Calculated properties

Calculations on an O atom (bonded to 2 Ga and 1 Zn at 1.82 to 2.03 Å) (the higher in coupling of 2 such) in amorphous Ga-Zn oxide (Ga:Zn = 2:1) (defect-free, quenched sample 3) with r²SCAN (remark: such values missed their lab check; a learned potential made the glass) yield a ¹⁷O QCC (C_Q) of 5.72 MHz and an electric field gradient asymmetry parameter of 0.02. Calculations on the reaction O-Ta(NMe2)4* + O → O-Ta(NMe2)3(NMeCH2)* + OH (hydrogen abstraction by a radical; following O-H* + Ta(NMe2)5 → O-Ta(NMe2)4* + HNMe2; the grafted Ta is bonded to one O of the surface) on α-cristobalite SiO2(101) with 4.9 single silanols per nm² (1.63 nm² cell) with r²SCAN+rVV10 (remark: other bonds change too) yield a ZPE contribution to the overall reaction energy, with reactants and products both at infinite separation of -0.12 eV. With TASK, we obtain for a V_O carrying 2 extra H atoms near the amorphous Al2O3/single-layer MoS2 interface (in the amorphous Al2O3, 1.5 Å away from interface 1) (remark: one site in one model; includes a wider rearrangement of the stack; the defect moves or rebonds away from this site; the same calculation in HSE06 missed its lab check) a CTL (+2/0) referenced to the VBM of single-layer MoS2 of 1.69 eV. With PBEsol on rescaled r²SCAN geometries, we obtain for a free-standing 0.43 nm diameter [0001] nanowire of Al3Cu2 (space group P-3m1, #164) (5 atoms per unit cell, composition Al3Cu2) a g(EF), electronic density of states per atom at the Fermi level of 0.666 states/(eV atom).